DFT results

- potassium aluminium tungstate (KAlW2O8) in R-3m, no. 166: r²SCAN calculated minimum direct band gap 4.89 eV
- SiAsSe in C2, no. 5: r²SCAN r2SCAN electronic dielectric constant 7.23
- LiMgMnIn12Ga2As16 in C2, (110) surface: r2SCAN+rVV10 surface energy γ 0.7 J m-2
- SnGe2O6 in P42/mnm, no. 136: r2SCAN+rVV10 formation energy from the elements -1.9 eV/atom
- NaBa2La5Zn16Al8 in P4/mmm, no. 123: r2SCAN+rVV10 volume 22 A^3/atom
- Ta6B4C5 in C2/m, no. 12, rich: C: GGA-PBEsol surface energy of the most stable facet and termination in the C-rich limit 1.65 J m-2, work function of the most stable termination of the lowest-energy surface in the C-rich limit 6.37 eV
- Y2Bi12PtRuO24 in P-1, no. 2: r²SCAN D_calc 8.33 g/cm3, signed distance to the hull of all other phases (positive above) 71 meV/atom, energy of cohesion 4.40 eV/atom
- Zr4C3N in R-3m, no. 166: r²SCAN volume 13 A^3/atom
- Hf3Sn in P63/mmc, no. 194: GGA-PBEsol calculated energy band gap 0.0 eV
- Ta4Sb in P4/nmm, no. 129: r²SCAN bulk modulus B 74 GPa
- Zr6O11 in Pmm2, (010) surface: r²SCAN surface energy γ 1.6 J m-2
- KZnP in P63/mmc, no. 194: r2SCAN+rVV10 shear modulus G 32 GPa, E 77 GPa